Calculated properties

We ran r²SCAN on the BaO5Si2 (100) surface (No. 14) and found that its ionization potential is 3.65 eV.